Simulation summary

RhCuAl4 (100) surface (I422), 6.0 Å thick layer; DFT-PBEsol (remark: doubtful: it includes the strain energy of another functional's geometry); specific surface energy: 1.7 J/m2
Sc5AlN6 (10-10) surface (P31m), 5.4 Å thick layer; DFT-PBE; valence band maximum below the vacuum level: 3.0 eV
In5PAs2Sb2 (11-20) surface (R3m), 8.9 Å thick layer; DFT-PBE; valence band maximum below the vacuum level: 4.8 eV
Sn2SiGeO8 (P1); mBJ; effective mass of electrons: 0.86 m₀
super-Cmcm InSb, neutral In-site vacancy (V_{In}) (site 2 of 2), supercell size: 24 atoms; DFT-PBEsol; average outward breathing displacement of the defect's nearest neighbours: -0.033 Å; largest atomic shift in the host crystal: 3.043 Å
GaAl5P5As (Cm); MS2; calculated largest eigenvalue gap in the neighborhood of the Fermi level: 1.884 eV; calculated gap between the highest occupied and lowest unoccupied levels: 1.884 eV
zinc blende HgSe (F-43m), Cl substituting for Se (Cl_{Se}), 1 in every 16 substituted; MACE-MPA-0 (machine-learned potential); substitution energy: -0.5 eV
Si2CGe (11-20) surface (P3m1), 5.2 Å thick layer; DFT-PBE; specific surface energy: 0.6 J/m2
Mg4ZnO5 (C2/m), (100) surface, 17.2 Å film; HSE06@PBE; valence band maximum below the vacuum level: 5.7 eV
ZrPCl (P3m1), neutral Cl-site vacancy (V_{Cl}), 27-atom supercell at +0.8% (0001) epitaxial strain; PBE+D3(BJ); maximum local spin moment: 0.082 μ_B
KTlBr2 (11-20) surface (P-3m1), 9.0 Å thick layer; DFT-PBEsol; mean nearest-neighbour distance: 3.134 Å; slab thickness between the outermost nuclei: 6.634 Å; shortest interatomic distance d_min: 3.088 Å
LiMnAsO4 (Pnma); CHGNet 0.3.0 (machine-learned potential) (remark: not the ground state); cell volume per atom: 12 Å3/atom
FeCo5 (Cm); DFT-PBEsol; maximum local spin moment: 2.394 μ_B
FeCoB2 (100) surface (Pmn21), 4.5 Å thick layer; DFT-PBEsol; magnetization M: 0.3 μB/atom
ZrTiSn2S8, free-standing 2D crystal; RPBE (remark: doubtful: it includes the strain energy of another functional's geometry); ΔHf: -0.8 eV per atom
Hf2ZrS6 (C2/m); DFT-PBE; calculated VBM–CBM gap: 0.8 eV